{"formula": "CaCuF6", "sg": "R-3", "case": "neutral copper vacancy, 32-atom cell", "xc": "DFT (r2SCAN)", "avg. 1NN radial relaxation around the defect (+ outward, − inward) [angstrom]": 0.017, "max. displacement of host atoms [angstrom]": 0.507}
{"formula": "GaI4In2Na", "sg": "P2/m", "case": "neutral iodine on the sodium site, 32-atom cell", "xc": "DFT-PBEsol", "avg. 1NN radial relaxation around the defect (+ outward, − inward) [angstrom]": 0.405, "max. displacement of host atoms [angstrom]": 0.474}
{"formula": "Al5As2Sb3", "sg": "R3m", "case": "neutral Al vacancy (site 5 of 5), 40-atom cell", "xc": "DFT (r2SCAN)", "avg. 1NN radial relaxation around the defect (+ outward, − inward) [angstrom]": -0.172, "max. displacement of host atoms [angstrom]": 0.243}
{"formula": "BaGa3Si", "sg": "I4mm", "case": "neutral gallium on the silicon site, 45-atom cell", "xc": "DFT (r2SCAN)", "avg. 1NN radial relaxation around the defect (+ outward, − inward) [angstrom]": 0.021, "max. displacement of host atoms [angstrom]": 0.034}
{"formula": "PdPtSc2", "sg": "Fm-3m", "case": "neutral palladium on the scandium site, 32-atom cell", "xc": "DFT (r2SCAN)", "avg. 1NN radial relaxation around the defect (+ outward, − inward) [angstrom]": 0.128, "max. displacement of host atoms [angstrom]": 0.180}
{"formula": "NiAuAgIn2", "sg": "P3m1", "case": "neutral In vacancy (next to 3 Ag, 3 Au, 3 In and 2 Ni), 30-atom cell", "xc": "DFT (r2SCAN)", "avg. 1NN radial relaxation around the defect (+ outward, − inward) [angstrom]": -0.061, "max. displacement of host atoms [angstrom]": 0.247}
{"formula": "ordered W0.6875Mo0.3125", "sg": "Pm", "case": "neutral tungsten vacancy (site 3 of 8), 32-atom cell", "xc": "DFT (r2SCAN)", "avg. 1NN radial relaxation around the defect (+ outward, − inward) [angstrom]": -0.022, "max. displacement of host atoms [angstrom]": 0.028}
{"formula": "ordered Zr0.75Ti0.25Te2", "sg": "C2/m", "case": "neutral zirconium vacancy (site 1 of 2), 24-atom cell", "xc": "r2SCAN+D3(BJ)", "avg. 1NN radial relaxation around the defect (+ outward, − inward) [angstrom]": -0.076, "max. displacement of host atoms [angstrom]": 0.249}
{"formula": "HfNi2Si2", "sg": "P4/nmm", "case": "neutral hafnium vacancy, 40-atom cell", "xc": "DFT (r2SCAN)", "avg. 1NN radial relaxation around the defect (+ outward, − inward) [angstrom]": -0.002, "max. displacement of host atoms [angstrom]": 0.050}
{"formula": "VMo2NbO8", "sg": "Cmmm", "case": "neutral O vacancy (next to 1 Mo, 1 Nb and 1 V), 24-atom cell", "xc": "DFT (r2SCAN)", "remark": "not the ground state", "avg. 1NN radial relaxation around the defect (+ outward, − inward) [angstrom]": 0.044, "max. displacement of host atoms [angstrom]": 0.140}
{"formula": "tungsten(IV) selenide (WSe2)", "sg": "P-6m2", "case": "neutral tungsten vacancy (site 3 of 3), 36-atom cell", "xc": "r2SCAN+rVV10", "avg. 1NN radial relaxation around the defect (+ outward, − inward) [angstrom]": 0.006, "max. displacement of host atoms [angstrom]": 0.070}
{"formula": "Co2Fe5Ni", "sg": "Pm", "case": "neutral nickel on the iron site (next to 1 Co, 5 Fe and 2 Ni), 32-atom cell", "xc": "DFT (r2SCAN)", "avg. 1NN radial relaxation around the defect (+ outward, − inward) [angstrom]": 0.009, "max. displacement of host atoms [angstrom]": 0.043}
{"formula": "Pt2PdZn4", "sg": "I4/mmm", "case": "neutral Pd vacancy, 28-atom cell", "xc": "DFT (r2SCAN)", "avg. 1NN radial relaxation around the defect (+ outward, − inward) [angstrom]": -0.053, "max. displacement of host atoms [angstrom]": 0.057}
{"formula": "L12 scandium trialuminide", "case": "neutral scandium vacancy, 32-atom cell", "xc": "DFT (r2SCAN)", "avg. 1NN radial relaxation around the defect (+ outward, − inward) [angstrom]": -0.068, "max. displacement of host atoms [angstrom]": 0.068}
{"formula": "Al4CuTi", "sg": "I4/mmm", "case": "neutral copper vacancy, 24-atom cell", "xc": "DFT (r2SCAN)", "avg. 1NN radial relaxation around the defect (+ outward, − inward) [angstrom]": -0.001, "max. displacement of host atoms [angstrom]": 0.012}
{"formula": "Ag2CoSc3", "sg": "Cmmm", "case": "neutral scandium vacancy (14-fold site), 36-atom cell", "xc": "DFT (r2SCAN)", "avg. 1NN radial relaxation around the defect (+ outward, − inward) [angstrom]": -0.217, "max. displacement of host atoms [angstrom]": 2.706}
{"formula": "MnRh2Zr", "sg": "P4/mmm", "case": "neutral rhodium vacancy, 32-atom cell", "xc": "DFT-PBEsol", "remark": "not the ground state", "avg. 1NN radial relaxation around the defect (+ outward, − inward) [angstrom]": -0.027, "max. displacement of host atoms [angstrom]": 0.075}
{"formula": "CaCd2Cs2S4", "sg": "C2/m", "case": "neutral cadmium vacancy, 36-atom cell", "xc": "DFT (r2SCAN)", "avg. 1NN radial relaxation around the defect (+ outward, − inward) [angstrom]": 0.070, "max. displacement of host atoms [angstrom]": 0.265}
{"formula": "As2CdPb", "sg": "I-42d", "case": "neutral cadmium vacancy, 32-atom cell", "xc": "DFT (r2SCAN)", "avg. 1NN radial relaxation around the defect (+ outward, − inward) [angstrom]": -0.360, "max. displacement of host atoms [angstrom]": 0.373}
{"formula": "O6SrTa3", "sg": "R3m", "case": "neutral strontium vacancy, 50-atom cell", "xc": "DFT (r2SCAN)", "avg. 1NN radial relaxation around the defect (+ outward, − inward) [angstrom]": -0.297, "max. displacement of host atoms [angstrom]": 1.060}
{"formula": "CdPb2SnTe4", "sg": "P4mm", "case": "neutral cadmium vacancy, 32-atom cell", "xc": "DFT (r2SCAN)", "avg. 1NN radial relaxation around the defect (+ outward, − inward) [angstrom]": 0.145, "max. displacement of host atoms [angstrom]": 0.188}
{"formula": "SrAuP", "sg": "I-4m2", "case": "neutral P-on-Au antisite, 30-atom cell", "xc": "DFT (r2SCAN)", "avg. 1NN radial relaxation around the defect (+ outward, − inward) [angstrom]": 0.087, "max. displacement of host atoms [angstrom]": 0.267}
{"formula": "CuGe2MnY", "sg": "I-4m2", "case": "neutral germanium on the copper site, 25-atom cell", "xc": "DFT (r2SCAN)", "avg. 1NN radial relaxation around the defect (+ outward, − inward) [angstrom]": 0.145, "max. displacement of host atoms [angstrom]": 0.147}
{"formula": "Ba3HfO9Sc2", "sg": "P-3m1", "case": "neutral hafnium on the scandium site, 30-atom cell", "xc": "DFT (r2SCAN)", "avg. 1NN radial relaxation around the defect (+ outward, − inward) [angstrom]": -0.028, "max. displacement of host atoms [angstrom]": 0.037}
{"formula": "AlCo2Ge", "sg": "Fm-3m", "case": "neutral aluminum on the germanium site, 32-atom cell", "xc": "DFT (r2SCAN)", "avg. 1NN radial relaxation around the defect (+ outward, − inward) [angstrom]": 0.023, "max. displacement of host atoms [angstrom]": 0.028}
{"formula": "Nb5Ga2Sb", "sg": "I4/mcm", "case": "neutral Sb vacancy, 32-atom cell", "xc": "DFT (r2SCAN)", "avg. 1NN radial relaxation around the defect (+ outward, − inward) [angstrom]": -0.110, "max. displacement of host atoms [angstrom]": 0.167}
{"formula": "Ag2Pd2Sr7", "sg": "Imm2", "case": "neutral silver vacancy (7-fold site), 33-atom cell", "xc": "DFT (r2SCAN)", "avg. 1NN radial relaxation around the defect (+ outward, − inward) [angstrom]": 0.034, "max. displacement of host atoms [angstrom]": 0.083}
{"formula": "As2ScTi3", "sg": "I4mm", "case": "neutral arsenic on the titanium site (5-fold site), 30-atom cell", "xc": "DFT (r2SCAN)", "avg. 1NN radial relaxation around the defect (+ outward, − inward) [angstrom]": 0.123, "max. displacement of host atoms [angstrom]": 0.133}
{"formula": "Ti3CuAl2", "sg": "P2/m", "case": "neutral Al vacancy (site 1 of 3), 24-atom cell", "xc": "DFT (r2SCAN)", "avg. 1NN radial relaxation around the defect (+ outward, − inward) [angstrom]": -0.004, "max. displacement of host atoms [angstrom]": 0.056}
{"formula": "C2InSeZr4", "sg": "P-6m2", "case": "neutral indium vacancy, 32-atom cell", "xc": "DFT (r2SCAN)", "avg. 1NN radial relaxation around the defect (+ outward, − inward) [angstrom]": 0.004, "max. displacement of host atoms [angstrom]": 0.027}
{"formula": "ordered Ga0.125Al0.875Sb", "sg": "Cm", "case": "neutral gallium on the antimony site (site 3 of 8), 32-atom cell", "xc": "DFT (r2SCAN)", "avg. 1NN radial relaxation around the defect (+ outward, − inward) [angstrom]": -0.139, "max. displacement of host atoms [angstrom]": 0.167}
{"formula": "InPd2SiSr", "sg": "P4/nmm", "case": "neutral palladium on the indium site, 30-atom cell", "xc": "DFT (r2SCAN)", "avg. 1NN radial relaxation around the defect (+ outward, − inward) [angstrom]": -0.017, "max. displacement of host atoms [angstrom]": 0.185}